{"compound": "Zn3TeO6", "space_group": "C2/c", "method": "r²SCAN", "hole effective mass along [10−1] [m_0]": 1.7, "mh* along b [m_0]": 1.8, "hole effective mass mh* at 27° from the (001) normal [m_0]": 7.2}
{"compound": "Sr2SnSe4", "space_group": "Ama2", "method": "r2SCAN+rVV10", "VB1–VB2 splitting [eV]": 0.00}
{"compound": "ZrRh6In5", "space_group": "Cmmm", "method": "r²SCAN", "calculated band-gap energy [eV]": 0.0}
{"compound": "Ca5MgIn4", "space_group": "P4/mmm", "method": "r²SCAN", "modulus of rigidity (G) [GPa]": 22.0, "elastic modulus [GPa]": 54.7, "Poisson coefficient": 0.24, "D_calc [g/cc]": 3.94, "bulk modulus of elasticity [GPa]": 35.3, "AU": 2.6}
{"compound": "TlPbVO5", "space_group": "C2/c", "method": "r²SCAN", "electron mass 6° off the c-axis [m_0]": 0.50, "electron effective mass along [010] [m_0]": 1.5, "me* at 6° from the (100) plane normal [m_0]": 2.0}
{"compound": "ZrMnRuRh", "space_group": "F-43m", "method": "r²SCAN", "unscreened Drude plasma frequency ħω_p [eV]": 3.95, "first (lowest) plasmon energy [eV]": 10.08, "fraction of incident sunlight absorbed by an opaque specimen [%]": 42, "daylight transmittance of a 10 nm film [%]": 19, "mean interband ε″ (800–2500 nm)": 41}
{"compound": "Ca3Cu2Sb3", "space_group": "Cmcm", "method": "r²SCAN", "Cu 3d PDOS per atom integrated over occupied states": 9.8, "centre of gravity of the occupied Cu 3d states with respect to the Fermi energy [eV]": -3.18, "Sb 5s PDOS per atom integrated over occupied states": 1.8, "centre of gravity of the occupied Sb 5s states with respect to the Fermi energy [eV]": -9.55, "Sb 5p PDOS per atom integrated over occupied states": 4.5, "centre of gravity of the occupied Sb 5p states with respect to the Fermi energy [eV]": -2.73}
{"compound": "Sc3AlO", "space_group": "Cmmm", "method": "r²SCAN", "Sc–O nearest-neighbor distance [Å]": 2.14, "Sc–Al nearest-neighbor distance [Å]": 3.07}
{"compound": "NbFe2Ir", "space_group": "P4/mmm", "method": "r²SCAN", "V/N [Å^3/atom]": 14}
{"compound": "BaPuV2O8", "space_group": "C2/m", "method": "r2SCAN+U", "mean Ba Bader volume [Å³]": 25.9, "mean Pu Bader volume [Å³]": 16.4, "mean V Bader volume [Å³]": 7.7, "mean O Bader volume [Å³]": 17.8}
{"compound": "Sc4Pt2Ga5", "space_group": "P2/m", "method": "r²SCAN", "Ga 4p PDOS per atom integrated over occupied states": 2.3, "centre of gravity of the occupied Ga 4p states with respect to the Fermi energy [eV]": -2.91}
{"compound": "Sc6AgAl5", "space_group": "Cmmm", "method": "r²SCAN", "real permittivity ε′ at 633 nm": -1.9, "imaginary part of the dielectric constant at a wavelength of 633 nm": 25}
{"compound": "Nb6Cr5Fe", "space_group": "Immm", "method": "r²SCAN", "total magnetic moment per atom [μ_B/atom]": 0.2}
{"compound": "MgZnRhO4", "space_group": "Imma", "method": "r²SCAN", "mean Mg Bader volume [Å³]": 4.4, "mean Zn Bader volume [Å³]": 10.8, "mean Rh Bader volume [Å³]": 10.9, "mean O Bader volume [Å³]": 12.3}
{"compound": "Bi2CmTiNbO9", "space_group": "P21", "method": "r²SCAN", "calculated smallest valence-to-conduction band separation at the same k-point [eV]": 2.47}
{"compound": "Ba4Ga2Al3", "space_group": "C2/m", "method": "r²SCAN", "slope of ln(magnetic moment) vs. ln(volume)": 0.96, "bulk modulus of elasticity [GPa]": 22.6}